wurtzite GaN with Sr on 12.5% of the cation sites and Ti on 12.5% of the cation sites (stress-free, one quasi-random Ga36Sr6Ti6N48 cell) was studied in DFT-r2SCAN (remark: not checked against measurements), where its lattice constant a equals 3.303 Å and its lattice constant c equals 5.287 Å.

Within DFT-PBEsol, layered hexagonal GaN alloyed with Mg and Ti (8.33% and 8.33% of the cation sublattice, respectively), flat layers imposed (unstressed, disorder represented by a single Ga<sub>40</sub>Mg<sub>4</sub>Ti<sub>4</sub>N<sub>48</sub> quasirandom cell) (remark: not checked against measurements) is found to have a lattice constant a of 3.344 Å and a lattice constant c of 4.619 Å.

TiO<sub>2</sub> in its rutile form ((001) thin film with 50% of the strain needed to lattice-match RhO<sub>2</sub>, P42/mnm structure, referred to ideal rutile axes a ≤ b) was studied in DFT-PBEsol (remark: not checked against measurements), where its lattice constant a equals 4.530 Å, its lattice constant b equals 4.530 Å, its lattice constant c equals 2.966 Å and its volume per formula unit equals 30.44 Å³.

Within DFT (LDA), SrTiO<sub>3</sub> with the perovskite structure ((111) film clamped to the lattice of SrMoO3, space group P1, pseudocubic axes a ≤ b ≤ c) (remark: not checked against measurements; functionals give different space groups) is found to have a lattice constant a of 3.882 Å, a lattice constant b of 3.882 Å, a lattice constant c of 3.884 Å, a volume per formula unit of 58.50 Å³, a mean bond angle at the anions that join octahedra of 169.8 degrees and a largest deviation of a cell angle from 90° of 1.1 degrees.

Within DFT-r2SCAN, Ga/F co-substituted polar orthorhombic Hf<sub>0.5</sub>Zr<sub>0.5</sub>O<sub>2</sub>, Ga at 6.25% of the cation sublattice and F at 3.12% of the anion sublattice (unstressed, disorder represented by a single Hf<sub>15</sub>Zr<sub>15</sub>Ga<sub>2</sub>O<sub>62</sub>F<sub>2</sub> quasirandom cell) (remark: not checked against measurements) is found to have a lattice constant a of 5.283 Å, a lattice constant b of 5.040 Å and a lattice constant c of 5.070 Å.

Ca-Ta co-doped wurtzite GaN with 8.33% Ca and 4.17% Ta on the cation sites (unstressed, disorder represented by a single Ga<sub>42</sub>Ca<sub>4</sub>Ta<sub>2</sub>N<sub>48</sub> quasirandom cell) was studied in DFT (LDA) (remark: not checked against measurements), where its lattice constant a equals 3.213 Å and its lattice constant c equals 5.183 Å.

Within DFT (LDA), Ba-doped polar orthorhombic Hf<sub>0.5</sub>Zr<sub>0.5</sub>O<sub>2</sub> (Pca2₁) with Ba on 6.25% of cation sites and charge-compensating vacancies on 3.12% of O sites ((111) film, -2% biaxial strain, one Hf<sub>15</sub>Zr<sub>15</sub>Ba<sub>2</sub>O<sub>62</sub> SQS) (remark: not checked against measurements) is found to have a lattice constant a of 5.201 Å, a lattice constant b of 4.953 Å and a lattice constant c of 5.030 Å.

a periodic stack of TiO<sub>2</sub> and SiO<sub>2</sub> (110) layers sharing one rutile lattice (3 and 1 cation planes in turn, stress-free, space group Pmma, the ideal rutile cell's axes a ≤ b) was studied in DFT-PBEsol (remark: not checked against measurements; functionals give different space groups), where its lattice constant a equals 4.535 Å, its lattice constant b equals 4.535 Å, its lattice constant c equals 2.861 Å, its volume per formula unit equals 29.41 Å³ and its largest deviation of a cell angle from 90° equals 0.5 degrees.

wurtzite-type AlN with yttrium substituted on 8.33% of the cation sites ((0001) film, +3% biaxial strain, one Al<sub>44</sub>Y<sub>4</sub>N<sub>48</sub> SQS) was studied in DFT (LDA) (remark: not checked against measurements), where its lattice constant a equals 3.244 Å and its lattice constant c equals 4.861 Å.

Within DFT-r2SCAN, Zr<sub>4</sub>CuP [P4/mcc] is found to have a lattice constant a of 6.499 Å and a lattice constant c of 5.357 Å.

Hf<sub>0.5</sub>Zr<sub>0.5</sub>O<sub>2</sub> in the polar orthorhombic Pca2_1 structure with La replacing 6.25% of the cations and O vacancies on 1.56% (compensating) and 1.56% (uncompensated) of the O sites (unstressed, disorder represented by a single Hf<sub>15</sub>Zr<sub>15</sub>La<sub>2</sub>O<sub>62</sub> quasirandom cell) was studied in r²SCAN+rVV10 (remark: not checked against measurements), where its lattice constant a equals 5.276 Å, its lattice constant b equals 5.058 Å and its lattice constant c equals 5.101 Å.

wurtzite-type AlN with scandium substituted on 25% of the cation sites ((0001) film, -2% biaxial strain, one Al<sub>36</sub>Sc<sub>12</sub>N<sub>48</sub> SQS) was studied in r²SCAN+rVV10 (remark: not checked against measurements), where its lattice constant a equals 3.156 Å and its lattice constant c equals 5.095 Å.